Crystal & Symmetry & System & Functional & Remark & Result \\
\hline
a Ge dangling bond (backed by two Si and one Ge) near the interface of SiO2 on relaxed Si0.5Ge0.5(001) & - & 1.4 Å into the Si0.5Ge0.5 from interface 1, total charge 0, reaction: Ge• + H2 → Ge-H + H & DFT-HSE06 & one path at one site in one model; the released atom ends up bonded, not free; an end point may not be fully relaxed; this method missed its lab check & initial-state energy on the reaction path, measured from the bare neutral dangling bond and isolated H$_2$ 0.25 eV; E$_{TS}$ relative to neutral DB + H$_2$(g) 1.62 eV; final-state energy relative to the isolated neutral dangling bond and gas-phase H$_2$ 0.67 eV; reaction energy at infinite separation of reactants and products 1.49 eV \\
the gas-phase dissociative ionization e⁻ + ReH4 → ReH3 + H⁺ + 2 e⁻ & - & - & r2SCAN-D4//ωB97X-D3(BJ) & not checked against measurements; a ground state's spin is unsure & minimum energy thermochemically required for the reaction at 0 K 16.46 eV \\
gas-phase bond fission of GaBr$_3$(CO) yielding GaBr$_2$(CO) + Br & - & - & ωB97M-V//ωB97X-D3(BJ) & not checked against measurements & bond dissociation energy at 0 K 3.51 eV \\
nitrogen substituting for oxygen in amorphous indium zinc oxide with In:Zn = 1:3 & - & O site with initial bond lengths O–Zn 1.95, 1.98, 2.01 Å and O–In 2.22 Å, Fermi level at the CBM, chemical potentials from ½N$_2$ and ½O$_2$ & DD-PBE0 & a learned potential made the glass; not checked against measurements, and a related check on crystals missed; a single hole may be bound too weakly; one site in one model & E^f (q = 0) 4.79 eV \\
Li2MgIn & Fm-3m & - & RPBE & - & cell length a 6.8187 angstrom \\
amorphous multicomponent oxide with In, Ga and Zn cations in a mole ratio of 1:2:1 & - & H atom (of a hydroxyl; nearest O at 0.990 and 1.69 Å; its O has Zn at 2.06 Å (which has 4 O), In at 2.21 Å (5 O), In at 2.37 Å (5 O)) at interstitial H (charge -1; as a hydroxyl; nearest metals Zn at 2.3 Å, Zn at 2.4 Å, Ga at 2.5 Å, In at 2.7 Å and In at 3.0 Å) & LAK on r2SCAN geometries & such values missed their lab check, which had only other elements; a learned potential made the glass; metals trap two of the electrons, and in HSE06 such forms are almost never as stable as charge +1 & ²H NMR quadrupolar coupling parameter C_Q 0.216 MHz; η$_Q$ 0.08 \\
Mo$_3$Cu$_2$Se$_4$ & #2 & crystal structure from r²SCAN, cell edges a, b, c in order of increasing length & PBEsol + Boltzmann transport with a constant mean free path & not checked against measurements & orbital MR (B ⊥ I, Bλ = 100 T nm, three-axis average) 2.3 %; orbital MR (B ⊥ I, Bλ = 1000 T nm, three-axis average) 64 %; longitudinal orbital MR ratio [ρ(B) − ρ(0)]/ρ(0) at Bℓ = 100 T nm, three-axis mean 1.4 %; longitudinal orbital MR ratio [ρ(B) − ρ(0)]/ρ(0) at Bℓ = 1000 T nm, three-axis mean 31 % \\
aqueous [Ta(O$_2$)(OH)$_4$(H$_2$O)]⁻ ion & - & distorted pentagonal bipyramidal, singlet, ligand bound by 2 O; ligand, in any protonation state: peroxide & ωB97M-V/SMD//B3LYP-D4 with no outer waters & - & HOMO eigenvalue -9.012 eV; orbital energy of the possibly diffuse LUMO 0.773 eV; continuum solvation energy -387.9 kJ/mol; μ (center-of-mass origin) 14.29 D \\
(0001) surface of β-Si$_3$N$_4$ with 6.0 OH and 6.0 NH groups per square nanometre & - & reaction O-H* + Mo(NMe2)4 → O-Mo(NMe2)3* + HNMe2 (Mo(NMe2)4 = tetrakis(dimethylamido)molybdenum), A = 1.50 nm², P = 10 Pa & transition-state theory on ωB97M-V//r2SCAN+rVV10 & r2SCAN+rVV10 missed its lab check on sticking probabilities; from a constrained structure, not a true saddle; the slab has a lower form; with estimated vibrations & Arrhenius activation energy of the surface reaction starting from the adsorbed state at 250 °C 0.49 eV; log10 of the surface reaction rate constant relative to the adsorbed state, k in s⁻¹, T = 250 °C 5.2; log10 of the reactive uptake coefficient at 250 °C -5.0 \\
low-density a-InGaZnO$_4$ model with ρ = 4.75 g·cm⁻³ & - & Zn atom (bonded to 4 O; 3.16 Å from the defect) at an O vacancy holding one H (charge +1; as H on metal; the missing O was bonded to 2 Ga and 1 Zn; nearest metals Zn at 2.0 Å, Ga at 2.5 Å, Ga at 3.3 Å, In at 3.6 Å and In at 3.7 Å) & HSE06 on r2SCAN geometries & such values missed their lab check; a learned potential made the glass; includes a lasting rearrangement of the glass; the sign means little, as η is near 1 & electric quadrupole interaction constant C_Q(⁶⁷Zn) -16.0 MHz \\
cadmoselite (CdSe) & - & W interstitial defect & DFT-HSE06 & a lower state may be missing; spin-orbit coupling matters here, and is left out; less sure for a partly filled d or f shell; this method missed its lab check & (3+/2+) defect level above the top of the valence band 1.35 eV; (3+/2+) defect level below the bottom of the conduction band 0.24 eV \\
isolated neutral Mn–Ni atom pair & - & lowest electronic state found, head-on collision, vs. center-of-mass energy & scalar-relativistic PBE0 & not checked against measurements & classical turning point at 1000 eV 0.518 angstrom; classical turning point at 3000 eV 0.3647 angstrom \\
bilayer of GaSe-type In2SSe (S-In-In-Se from the bottom) on InSe in AbbA CaaC stacking & - & bottom-up stacking notation, uppercase anions, strained into a commensurate 1×1 cell & HSE06 on r2SCAN+rVV10 geometries & not checked against measurements & calculated E$_{gap}$ 1.93 eV \\
bare TiN(100) & - & reaction Ru(EtCp)2 → C14H17Ru* + H* (by C-H scission, on the surface's metal atoms; Ru(EtCp)2 = bis(ethylcyclopentadienyl)ruthenium) at a full inhibitor layer of bis(dimethylamino)dimethylsilane (bound by SiMe2(NMe2)2 → SiC4H12N* + C2H6N*; 1.1 per nm²), 1.78 nm² cell, gas at 10 Pa & transition-state theory on optB88-vdW//r2SCAN+rVV10 & not checked against measurements; from a constrained structure, not a true saddle; with estimated vibrations & Arrhenius activation energy of the surface reaction starting from the adsorbed state at 250 °C 1.52 eV; log10 of the surface reaction rate constant relative to the adsorbed state, k in s⁻¹, T = 250 °C -1.1; log10 of the reactive uptake coefficient at 250 °C -11.7 \\
bare copper(111) & - & 1,2,4-triazole adsorbed, A = 0.88 nm², P = 10 Pa & transition-state theory on rev-vdW-DF2//r2SCAN+rVV10 & this method missed its lab check on desorption & log₁₀ of the equilibrium fractional surface coverage of the undissociated molecule at 250 °C, reactions excluded -5.7 \\
amorphous In-Ga-Zn oxide (In:Ga:Zn = 1:3:6) & - & O atom (bonded to 1 In, 2 Ga and 1 Zn; 3.15 Å from the defect) at an O vacancy (charge 0; the missing O was bonded to 1 Ga and 3 Zn; nearest metals Zn at 1.4 Å, Zn at 1.6 Å, Zn at 2.0 Å, Ga at 2.5 Å and Zn at 2.9 Å) & HSE06 on r2SCAN geometries & such values missed their lab check; a learned potential made the glass & C_Q(¹⁷O) 3.89 MHz \\
the gas-phase dissociation SiHClBr2⁺ → SiClBr2 + H⁺ & - & - & ωB97M-V//ωB97X-D3(BJ) & not checked against measurements & energy of dissociation at 0 K 6.89 eV \\
anatase (TiO$_2$) & - & H interstitial defect & DD-RSH-CAM & - & nearest-neighbor H-O distance (charge state +1) 0.96 angstrom; nearest-neighbor H-O distance (charge state 0) 0.96 angstrom \\
an isolated pair of neutral Mn and Ba atoms & - & lowest electronic state found, head-on collision, by centre-of-mass energy & scalar-relativistic r2SCAN & not checked against measurements & classical turning point at 1 eV 2.023 angstrom; classical turning point at 3 eV 1.840 angstrom; classical turning point at 10 eV 1.599 angstrom; classical turning point at 30 eV 1.359 angstrom; classical turning point at 100 eV 1.089 angstrom; classical turning point at 300 eV 0.860 angstrom \\
a-Ga-Zn-O (cation ratio Ga:Zn = 5:1) & - & O atom (bonded to 3 Ga; 2.98 Å from the defect) at an O vacancy holding one H (charge -1; as H on metal; the missing O was bonded to 3 Ga; nearest metals Ga at 1.6 Å, Ga at 1.8 Å, Ga at 2.1 Å, Ga at 3.4 Å and Ga at 3.4 Å) & DFT-r2SCAN & not checked against measurements; a learned potential made the glass; metals trap two of the electrons, and in HSE06 such forms are almost never as stable as charge +1; without the cell's charged background, about 0.2 eV higher per unit of positive charge; with the core hole its sign may differ & O 1s binding energy shift without final-state effects, relative to the O average in the defect-free film -0.08 eV; initial-state chemical shift of the O 1s XPS binding energy from the same atom's defect-free value 0.07 eV \\
zincite (ZnO) & - & N at the O position, charge -1, atom: O with 4 Zn at 1.95 to 2.02 Å, 3.2 Å from the defect & PBEsol ΔSCF on r2SCAN geometries & such values missed their lab check & ΔE$_B$(O 1s) relative to the perfect crystal -0.51 eV \\
gaseous AlH3(NMe3)⁺ & - & doublet, cation of: trihydrido(trimethylamine)aluminium & ωB97X-D3(BJ) & - & shortest Al–H bond length (central atom to ligand) 1.555 angstrom; longest Al(center)–H(ligand) distance 1.675 angstrom; r(Al-N) 1.938 angstrom; minimum H-Al-H angle 53 °; largest angle subtended at Al by two H atoms 130 °; min ∠H-Al-N 108 ° \\
one H substituting for O in amorphous In-Ga-Zn oxide (In:Ga:Zn = 10:1:1) & - & 3 sites averaged, local shell In2Ga1 & DFT-HSE06 & a learned potential made the glass; not checked against measurements & vacancy-filling energy per H relative to H$_2$ gas, with charge 0 empty and +1 filled and the Fermi energy at the conduction-band minimum (negative if favorable) -0.60 eV; vacancy-filling energy per H relative to H$_2$ gas, with charge +2 empty and +1 filled and the Fermi energy at the conduction-band minimum (negative if favorable) -0.20 eV \\
amorphous HfO2 on amorphous In2O3 & - & O atom (bonded to 3 In at 2.07 to 2.34 Å and 1 Hf at 2.23 Å; 0.9 Å into the amorphous In2O3 from the interface) in a stack & r2SCAN ΔSCF on HSE06 geometries & atoms' shifts narrowly missed their lab check; one small model of the interface & O 1s BE shift (reference: mean peak position inside the amorphous In$_2$O$_3$ film) 0.05 eV \\